Computed values

We ran rev-vdW-DF2 on the Langmuir–Hinshelwood step cyclo[C(CHO)CHCHCHCH](a) + O(a) → cyclo[C(CO)CHCHCHCH](a) + OH(a) over Rh(100) (remark: this method missed its lab check) and found that its Ea relative to separately adsorbed reactants is 0.90 eV.